DFT results

[PBEsol] orthorhombic Cr₂ZrTi₂CO₄ (Imm2, no. 44): average DOS within approximately ±0.2 eV of the Fermi level = 0.612 states/eV per atom, spin polarization P close to the Fermi level = 27.49 %, maximum spin magnetic moment on a single atom = 1.976 μ_B
[r²SCAN] tetragonal SrPdAuAsSb (P4/nmm, no. 129): average DOS within approximately ±0.2 eV of the Fermi level = 0.335 states/eV per atom
[mBEEF] orthorhombic HgAsP (I2₁2₁2₁, no. 24): average DOS within approximately ±0.2 eV of the Fermi level = 0.100 states/eV per atom
[r²SCAN] hexagonal MoCu₃ (P6₃/mmc, no. 194), constrained to the MoCo₃ lattice: average DOS within approximately ±0.2 eV of the Fermi level = 0.705 states/eV per atom